Computed values

1. AlNbO4 (Cmmm): GGA-PBEsol lowest ω_opt(Γ) (< 0 if imaginary) -50.60 cm⁻¹, average ε∞ 5.165, orientationally averaged refractive index in the long-wavelength limit 2.273